Calculated properties

When the point defect Zr_Ta in B-Ta₂O₅ (space group C2/c) is calculated with r2SCAN with HSE06 band edges, the unpaired electrons (charge +1) is 0.00, the unpaired electrons (charge 0) is 1 and the unpaired electrons (charge -1) is 0.00. We ran r2SCAN with HSE06 band edges on the point defect Znᵢ in Zn₄O(AsO₄)₂ (space group P2₁/c) (remark: further charges may be stable) and found that its unpaired electrons (charge +2) is 0.00 and its unpaired electrons (charge +1) is 1. We ran r2SCAN with HSE06 band edges on the point defect Cl_O in barium tin oxide (Ba₂Sn₃O₈) (space group C2/m) (on the 4i (0.4, 0, 0.52) site) (remark: further charges may be stable) and found that its unpaired electrons (charge +1) is 0.00 and its unpaired electrons (charge 0) is 1. We ran r2SCAN+rVV10 with HSE06 band edges on Ga on Ag's site in chalcopyrite AgGaSe2 (space group I-42d) (remark: further charges may be stable) and found that its unpaired electrons (charge +2) is 0.00, its unpaired electrons (charge +1) is 1 and its unpaired electrons (charge 0) is 0.00. We ran r2SCAN with HSE06 band edges on Ba vacancy in Ba3Al(BO3)3 (space group R-3) and found that its unpaired electrons (charge -1) is 1 and its unpaired electrons (charge -2) is 0.00. We ran r2SCAN with HSE06 band edges on the point defect F_Se in niobium palladium selenide (Nb₂Pd₃Se₈) (space group Pbam) (4h position, fractional coordinates 0.07, 0.38, 0.5) and found that its unpaired electrons (charge +1) is 0.00, its unpaired electrons (charge 0) is 1 and its unpaired electrons (charge -1) is 0.00. We ran r2SCAN with HSE06 band edges on the point defect Li_Ca in monoclinic CaGa₂O₄ (Wyckoff position 4e at (0.46, 0.24, 0.15)) and found that its unpaired electrons (charge +3) is 0.00, its unpaired electrons (charge +2) is 1, its unpaired electrons (charge +1) is 0.00, its unpaired electrons (charge 0) is 1 and its unpaired electrons (charge -1) is 0.00. When F on O's site in AgAuO2 (space group P21/c) is calculated with r2SCAN with HSE06 band edges, the unpaired electrons (charge +1) is 0.00, the unpaired electrons (charge 0) is 1 and the unpaired electrons (charge -1) is 0.00.